| Crystal | Space group | Case | Functional | Remark | Result | measured |
|---|---|---|---|---|---|---|
| In4Ga4Se7Te | Pm | neutral In vacancy (site 3 of 4), 32-atom cell | HSE06+D3(BJ) | - | theoretical widest gap near the Fermi level 1.295 eV; theoretical gap between filled and empty levels 0.000 eV | - |
| Li6CoO4 | P42/nmc | - | DD-RSH-CAM | - | theoretical widest gap near the Fermi level 6.206 eV; theoretical gap between filled and empty levels 6.206 eV; largest spin moment on one atom 2.713 μB | - |
| titanite-type CaGe2O5 | C2/c | Bi substituting for Ge (4-fold site), 1 in 8 | r²SCANh | - | theoretical widest gap near the Fermi level 1.177 eV; theoretical gap between filled and empty levels 0.797 eV; net spin moment of the cell 1 μB; largest spin moment on one atom 0.220 μB | - |
| Mo2S3Te | C2/m | neutral vacant Mo site (Va_{Mo}) (next to 4 S and 2 Te), 24-atom simulation cell | HSE06 | - | theoretical widest gap near the Fermi level 0.401 eV; theoretical gap between filled and empty levels 0.401 eV | - |
| Sb3AsSe6 | P2_1/m | substitutional Bi impurity at the As site (Bi_{As}), 1-in-4 replacement | r2SCAN | - | theoretical widest gap near the Fermi level 0.305 eV; theoretical gap between filled and empty levels 0.305 eV | - |
| CaMn2SnO6 | R3 | In substituting for Sn, 1 in 4 | TPSSh | - | theoretical widest gap near the Fermi level 0.591 eV; theoretical gap between filled and empty levels 0.000 eV; net spin moment of the cell 31 μB; largest spin moment on one atom 4.084 μB | - |
| gallium aluminum antimonide (Ga3AlSb4) | Pm | substitutional In impurity at the Al site (In_{Al}), 1-in-4 replacement | HSE06 | - | theoretical widest gap near the Fermi level 0.673 eV; theoretical gap between filled and empty levels 0.673 eV | - |
| calcium aluminum niobium oxide (Ca2AlNbO6) | P2_1/c | - | RS-DDH | - | theoretical widest gap near the Fermi level 5.753 eV; theoretical gap between filled and empty levels 5.753 eV | - |
| AlB4P3As2 | R3m | substitutional Ge impurity at the P site (Ge_{P}) (site 1 of 3), 1-in-12 replacement | r²SCAN+D3(BJ) | doubtful: the moment doesn't fit the electron count, so bands are partly filled on this k-mesh | theoretical widest gap near the Fermi level 0.472 eV; theoretical gap between filled and empty levels 0.000 eV | - |
| magnesium thallium tin telluride (MgTl2SnTe4) | I-42m | - | LDA | - | theoretical widest gap near the Fermi level 0.515 eV; theoretical gap between filled and empty levels 0.515 eV | - |
| PtSn3S7Te | R3m | substitutional Al impurity at the Sn site (Al_{Sn}), 1-in-6 replacement | HSE06 | - | theoretical widest gap near the Fermi level 0.725 eV; theoretical gap between filled and empty levels 0.000 eV | - |
| ZnSi3O7 | Cc | neutral Zn self-interstitial (Zn_{i}), 44-atom simulation cell | r2SCAN | - | theoretical widest gap near the Fermi level 3.414 eV; theoretical gap between filled and empty levels 3.414 eV | - |
| gallium aluminum arsenide (GaAl3As4) | P3m1 | neutral vacant Al site (Va_{Al}) (site 5 of 6), 64-atom simulation cell | HSE06 | doubtful: the moment doesn't fit the electron count, so bands are partly filled on this k-mesh | theoretical widest gap near the Fermi level 0.953 eV; theoretical gap between filled and empty levels 0.000 eV; net spin moment of the cell 1.5 μB; largest spin moment on one atom 0.299 μB | undoped Ga0.25Al0.75As (alloy, F-43m): band gap 2.0 eV (300 K, indirect, Schottky barrier photoresponse) |
| Cd2MgSTe2 | Cm | substitutional I impurity at the Te site (I_{Te}) (next to 2 Cd and 2 Mg), 1-in-12 replacement | HSE06 | - | theoretical widest gap near the Fermi level 1.783 eV; theoretical gap between filled and empty levels 0.000 eV | - |
| yttrium copper selenide (YCuSe2) | P3m1 | neutral H interstitial (H_{i}), 36-atom simulation cell | DD-RSH-CAM | doubtful | theoretical widest gap near the Fermi level 1.604 eV; theoretical gap between filled and empty levels 1.604 eV | - |
| indium gallium aluminum nitride (InGa5Al2N8) | P-42m | - | HSE06 | - | theoretical widest gap near the Fermi level 3.089 eV; theoretical gap between filled and empty levels 3.089 eV | - |
| silver hydrogen phosphate | P3_112 | - | HSE06 | - | theoretical widest gap near the Fermi level 2.928 eV; theoretical gap between filled and empty levels 2.928 eV | - |
| indium gallium nitride (InGa7N8) | Pm | - | HLE17 | - | theoretical widest gap near the Fermi level 1.795 eV; theoretical gap between filled and empty levels 1.795 eV | - |
| antimony telluroiodide | C2/m | - | LDA | - | theoretical widest gap near the Fermi level 0.653 eV; theoretical gap between filled and empty levels 0.653 eV | SbTeI (phase not stated): optical gap 1.25 eV (along c, light polarised E parallel to c) |
| CoCaAsO4F | C2/c | neutral vacant Ca site (Va_{Ca}), 32-atom simulation cell | r2SCAN | - | theoretical widest gap near the Fermi level 0.752 eV; theoretical gap between filled and empty levels 0.088 eV | - |
| Mg3Cd3S2Se4 | P3m1 | Sb substituting for Cd (next to 3 S and 1 Se), 1 in 12 | DD-r²SCANH | doubtful | theoretical widest gap near the Fermi level 1.698 eV | - |
| chalcopyrite copper aluminium diselenide | - | - | HSE06 | - | theoretical widest gap near the Fermi level 2.298 eV; theoretical gap between filled and empty levels 2.298 eV | band gap 2.67 eV (direct) |
| silver tetraiodozincate | Pmn2_1 | substitutional Li impurity at the Zn site (Li_{Zn}), 1-in-4 replacement | r²SCAN+rVV10 | - | theoretical widest gap near the Fermi level 2.577 eV; theoretical gap between filled and empty levels 0.000 eV | - |
| monocalcium aluminate | P2_1/m | substitutional Hf impurity at the Al site (Hf_{Al}) (site 2 of 2), 1-in-8 replacement | r²SCAN+D3(BJ)-ATM | - | theoretical widest gap near the Fermi level 4.682 eV; theoretical gap between filled and empty levels 0.592 eV | - |
| mercury zinc telluride (HgZn3Te4) | R3m | substitutional Al impurity at the Zn site (Al_{Zn}) (site 3 of 3), dopant: Al, 8.33% | HSE06 | - | theoretical widest gap near the Fermi level 1.040 eV; theoretical gap between filled and empty levels 0.000 eV | - |
| Ba2CaPd3O6 | Fmmm | - | TASK | - | theoretical widest gap near the Fermi level 1.915 eV; theoretical gap between filled and empty levels 1.915 eV | - |
| SbTeBr | C2/m | substitutional P impurity at the Te site (P_{Te}), 1-in-12 replacement | r²SCAN+D3(BJ)-ATM | - | theoretical widest gap near the Fermi level 0.921 eV; theoretical gap between filled and empty levels 0.000 eV | - |
| titanium platinum indium antimonide (Ti2Pt2InSb) | I-42d | - | rev-vdW-DF2 | - | theoretical widest gap near the Fermi level 0.736 eV; theoretical gap between filled and empty levels 0.736 eV | - |
| Ge5Si3 | Pm | neutral Si on the Ge site (Si_{Ge}) (site 5 of 5), 32-atom simulation cell | HSE06 | - | theoretical widest gap near the Fermi level 0.825 eV; theoretical gap between filled and empty levels 0.825 eV | - |
| cadmium mercury sulfide (CdHg2S3) | C2 | neutral vacant Hg site (Va_{Hg}), 24-atom simulation cell | DD-RSH-CAM | - | theoretical widest gap near the Fermi level 2.301 eV; theoretical gap between filled and empty levels 2.301 eV | - |
| MgCdZn2O4 | P2/m | neutral Mg vacancy, 32-atom cell | r²SCAN+D4 | - | theoretical widest gap near the Fermi level 1.611 eV; theoretical gap between filled and empty levels 0.000 eV | - |
| cadmium sulphide | R3m | neutral vacant S site (Va_{S}) (site 5 of 5), 40-atom simulation cell | DD-r²SCANH | - | theoretical widest gap near the Fermi level 2.286 eV; theoretical gap between filled and empty levels 2.286 eV | undoped CdS (phase not stated): band gap 2.4 eV (bulk macrocrystals) |